HSE06 ΔSCF on r²SCAN+rVV10 geometries predicts that a C atom (in CH3; bonded to 3 H, and to Zn of the surface) of reacted InMe3 (split into C2H6In (on O) and CH3 (on Zn)) on hydroxyl-covered wurtzite-type ZnO(0001) bearing 5.6 bridge-bonded OH groups per square nanometer (at a coverage of 0.92/nm²) (remark: its lab check passed, but had no case like this; the slab has an unscreened polarization field; the slab's own field lowers the top's lines by roughly 0.2 eV against the substrate's; other products may be lower) has a binding energy Eb of the carbon 1s level with respect to the vacuum level of the surface without adsorbates (calibrated to one measured line) of 286.06 eV.
r²SCAN ΔSCF on r²SCAN+rVV10 geometries gives a C atom (in C5H13O2Si; bonded to 3 H and C) of the adsorbed product of the step O-H* + Si(nPr)(OMe)3 → O-Si(nPr)(OMe)2* + MeOH on silanol-terminated SiO₂ (α-cristobalite, (101) face) with 4.9 single ≡Si–OH sites per nm² (at a coverage of 0.61/nm²) (remark: its lab check passed, but had no case like this; the product may have lower forms) a binding energy Eb of the carbon 1s level with respect to the vacuum level of the surface without adsorbates (calibrated to one measured line) of 290.20 eV.
HSE06 ΔSCF on r²SCAN+rVV10 geometries gives a C atom (in C2H5S; bonded to 2 H, C and S) of reacted EtSH (split into C2H5S (on Ga) and H (on O)) on adsorbate-free β-Ga₂O₃(010) (at a coverage of 0.73/nm²) (remark: its lab check passed, but had no case like this; the surface is metastable, as it has a lower form; other products may be lower) a binding energy Eb of the carbon 1s level with respect to the vacuum level of the surface without adsorbates (calibrated to one measured line) of 291.02 eV.
PBEsol ΔSCF on r²SCAN+rVV10 geometries gives a C atom (bonded to O, and to O and Ga of the surface) of intact adsorbed CO on bare a-InGaZnO₄ (at a coverage of 0.86/nm²) (remark: its lab check passed, but had no case like this; one small patch, and a learned potential made the glass; a bond of the surface opens) a binding energy Eb of the carbon 1s level with respect to the vacuum level of the surface without adsorbates (calibrated to one measured line) of 292.95 eV.